According to PBEsol (partly with r2SCAN force constants) + T-matrix and Boltzmann transport, a Zr_Ga center in ZB GaAs (defects of charge +1 at 1 × 10²⁰ cm⁻³, no scattering by free electrons or holes) (remark: the same calculation in r2SCAN missed its lab check on dopants that give free carriers; the defect's scattering is probably a little low; from a small supercell, whose images affect the defect strongly) has a ⟨τph-def⁻¹⟩ at 0.5 THz of 0.16 ns⁻¹, a ⟨τph-def⁻¹⟩ at 1 THz of 4.0 ns⁻¹, a ⟨τph-def⁻¹⟩ at 1.5 THz of 68 ns⁻¹, a ⟨τph-def⁻¹⟩ at 2 THz of 97 ns⁻¹, a ⟨τph-def⁻¹⟩ at 3 THz of 45 ns⁻¹ and a ⟨τph-def⁻¹⟩ at 4 THz of 10 ns⁻¹.
According to B2GP-PLYP-D3(BJ)//ωB97X-D3(BJ), the gas-phase ion-pair formation e⁻ + Mo(vinyl)F5 → Mo(vinyl)F4⁺ + F⁻ + e⁻ (remark: not checked against measurements) has a thermochemical reaction threshold ΔE(0 K) of 8.76 eV.
At the HSE06 ΔSCF on r2SCAN geometries level, an O atom (neighbours In at 2.08 Å (which has 6 O), In at 2.10 Å (5 O), In at 2.10 Å (5 O)) in amorphous 3:1:2 indium-gallium-zinc oxide (sample 4, generated by quenching, no defect introduced) (remark: not checked against measurements; a learned potential made the glass) shows an O 1s XPS binding energy shift vs. the mean over O atoms in the defect-free film of -0.79 eV.
At the LDA level, wurtzite Al0.67Sc0.33N doped with 8.33% B on the cation sites ((0001) growth plane, +3% biaxial strain, disorder represented by a single quasi-random Al28Sc16B4N48 supercell) (remark: the same calculation in r2SCAN+rVV10 missed its lab check; functionals disagree widely) shows a square of the thickness-mode electromechanical coupling factor kt of 44.7 %.
At the ωB97M-V//ωB97X-D3(BJ) level, MoO(NH2)⁻ formation by gas-phase elimination of atomic O from MoO2(NH2)⁻ (remark: not checked against measurements) shows a D(0 K) of 7.20 eV.
According to r2SCAN+rVV10, NaCl-type MgO with 2 Ca substituted for Mg per 16 formula units (one quasi-random cell, stress-free, space group Fmmm) (remark: not checked against measurements) has a CN_eff(Mg) of 5.9, a maximum displacement d_max of Mg from its ideal site of 0.06 angstrom and a maximum displacement d_max of O from its ideal site of 0.15 angstrom.
At the LAK on r2SCAN geometries level, an O atom (bonded to 2 In and 1 Ga; 2.03 Å from the defect) at interstitial H (charge -1; as a hydroxyl; nearest metals In at 2.6 Å, Ga at 2.6 Å, Ga at 3.1 Å, In at 3.3 Å and Ga at 3.4 Å) in a-InGaZnO4 at a low density of 5.53 g/cm³ (remark: such values missed their lab check; a learned potential made the glass; metals trap two of the electrons, and in HSE06 such forms are almost never as stable as charge +1) shows a ¹⁷O quadrupolar coupling constant C_Q of -3.03 MHz.
At the r2SCAN+rVV10//rev-vdW-DF2 level, cyclo[C(CHCH2)CHCHCHCH]_ads → cyclo[C(CHCH)CHCHCHCH]_ads + H_ads at the iridium (111) surface (remark: not checked against measurements) shows a ΔE_rxn (species adsorbed separately) of -0.05 eV.
According to B3LYP-D4/C-PCM with no outer waters, [Ga(C2F3O2)(H2O)5]²⁺ in aqueous solution (octahedral, singlet, ligand bound by 1 carboxyl O; ligand, in any protonation state: trifluoroacetate) has a bond length r(O-H) at the H bearing the most positive charge of 0.974 angstrom, a zero-point energy correction of 408.7 kJ mol⁻¹ and a coordination number of Ga of 6.
According to scalar-relativistic CCSD(T), a neutral Nb atom interacting with a neutral Tl atom in vacuum (for the lowest-energy unrestricted determinant found) (remark: unlike r2SCAN's) has a net number of unpaired electrons at 1 Å of 0.00.
At the r²SCAN level, Ga2O3 in C2/m (β-gallia-type structure, axes b < c < a, β = 104°, in biaxial tension in (001), equal strains in the plane, free along its normal) shows a stored elastic energy when biaxially strained by 0.8% of 1.4 meV/atom, a stored elastic energy when biaxially strained by 2% of 9.0 meV/atom and a stored elastic energy when biaxially strained by 4% of 36.4 meV/atom.
According to r2SCAN+rVV10, tetragonal (P42/nmc) Hf0.5Zr0.5O2 with La on 6.25% of the cation sites and compensating vacancies on 1.56% of the O sites (clamped to the polar phase's (111) plane at +1% biaxial strain, in its own lowest orientation, one quasi-random Hf15Zr15La2O63 cell) (remark: the tetragonal cell is distorted, and is tetragonal only on average) has a CN_eff(La) of 7.5, a mean bond distance of La to its bonded neighbours of 2.436 angstrom, a CN_eff(Hf) of 6.3, a mean bond distance of Hf to its bonded neighbours of 2.126 angstrom, a CN_eff(Zr) of 6.6 and a mean bond distance of Zr to its bonded neighbours of 2.152 angstrom.
According to HSE06+D3(BJ), an O vacancy with added F near the interface of amorphous HfO2 on monolayer WSe2 (2.0 Å deep in a-HfO2, measured from interface 1) (remark: one site in one model; the defect moves or rebonds away from this site; includes a wider rearrangement of the stack; a lower structure may be missing; not checked against measurements) has a passivation reaction energy (negative if exothermic) exchanging atoms with F2 molecules (Fermi level at mid-gap of monolayer WSe2) of -5.61 eV and a passivation reaction energy (negative if exothermic) from HF, releasing 1/2 H2 (Fermi level at mid-gap of monolayer WSe2) of -2.71 eV.
At the PBEsol on r2SCAN+rVV10 geometries level, Al-doped rutile TiO2 with 1 Al replacing Ti and 1 interstitial H per 8 formula units (minimum-energy arrangement among those tried, (001) film, biaxial in-plane strain = 0%, P1, ideal rutile coordinate system with a ≤ b) (remark: not checked against measurements) shows an average a-axis dynamical effective charge of oxygen of -2.77 e, a mean Born charge of oxygen in the b direction of -2.84 e, a Born effective charge along c averaged over all O ions of -3.30 e, an average a-axis dynamical effective charge of hydrogen of 0.75 e, a mean Born charge of hydrogen in the b direction of 0.59 e and a Born effective charge along c averaged over all H ions of 0.46 e.
According to r2SCAN + Boltzmann transport, B27-TiB (remark: this method missed its lab check) has a phonon-limited electron mean free path at 295 K along the a axis, calculated as ρλ divided by the phonon-limited resistivity of 7.43 nm, a λb at 295 K, electron mean free path from (ρλ)_b/ρph,b of 6.18 nm, an electron mean free path in the c direction at 295 K, as the ρλ product over the electron-phonon resistivity of 7.29 nm, a current-weighted average electronic mean free path in the a direction at 295 K of 7.47 nm, a current-weighted electron mean free path along the b axis at 295 K of 6.99 nm and a current-weighted average electronic mean free path in the c direction at 295 K of 7.52 nm.
At the PBEsol on r2SCAN geometries level, one impact of a neutral 25 eV Ar atom on bare Ge(100), with buckled dimers (p(2×2)) (incident along the normal, on a line that passes 0.78 Å from Ge 3.0 Å below the top and 1.28 Å from Ge 4.4 Å below the top, slab at 0 K, at the moment of the greatest force on the projectile) (remark: not checked against measurements; one trajectory, not a mean) shows a potential energy with respect to the substrate at rest and the projectile at infinite separation of 12.46 eV.